When the point defect $\mathrm{Ta_{Ti}}$ in titanium disilicide (space group Fddd) (with a the shortest axis and c the longest) is calculated with DFT (PBEsol) (remark: not checked against measurements), the ΔE$_f$ relative to the most stable Ta site (Ti-rich limit set by E$_f$ = 0 for a native defect) is 0.00 eV, the ΔE$_f$ relative to the most stable Ta site (Si-rich limit set by E$_f$ = 0 for a native defect) is 0.00 eV and the relative formation energy of Ta (most stable site = 0) at chemical potentials midway between the two limits is 0.00 eV.
When Ta on Ni's site in NiAl (space group Pm-3m) is calculated with RPBE (remark: not checked against measurements), the ΔE$_f$ relative to the most stable Ta site (Ni-rich limit set by E$_f$ = 0 for a native defect) is 2.37 eV, the ΔE$_f$ relative to the most stable Ta site (Al-rich limit set by E$_f$ = 0 for a native defect) is 0.56 eV and the relative formation energy of Ta (most stable site = 0) at chemical potentials midway between the two limits is 1.46 eV.
We ran DFT (PBEsol) on Ta on Al's site in RuAl (space group Pm-3m) (remark: not checked against measurements) and found that its ΔE$_f$ relative to the most stable Ta site (Ru-rich limit set by E$_f$ = 0 for a native defect) is 0.00 eV, its ΔE$_f$ relative to the most stable Ta site (Al-rich limit set by E$_f$ = 0 for a native defect) is 0.00 eV and its relative formation energy of Ta (most stable site = 0) at chemical potentials midway between the two limits is 0.00 eV.
When the point defect $\mathrm{Ta_{Si}}$ in moly disilicide (space group I4/mmm) is calculated with r2SCAN meta-GGA (remark: not checked against measurements), the ΔE$_f$ relative to the most stable Ta site (Mo-rich limit set by E$_f$ = 0 for a native defect) is 0.00 eV, the ΔE$_f$ relative to the most stable Ta site (Si-rich limit set by E$_f$ = 0 for a native defect) is 7.20 eV and the relative formation energy of Ta (most stable site = 0) at chemical potentials midway between the two limits is 2.78 eV.
We ran DFT (PBEsol) on the point defect $\mathrm{Ta_{Co}}$ in cobalt monosilicide (space group P2$_1$3) (remark: not checked against measurements; it's magnetic in only some functionals) and found that its ΔE$_f$ relative to the most stable Ta site (Co-rich limit set by E$_f$ = 0 for a native defect) is 3.69 eV, its ΔE$_f$ relative to the most stable Ta site (Si-rich limit set by E$_f$ = 0 for a native defect) is 0.00 eV and its relative formation energy of Ta (most stable site = 0) at chemical potentials midway between the two limits is 1.65 eV.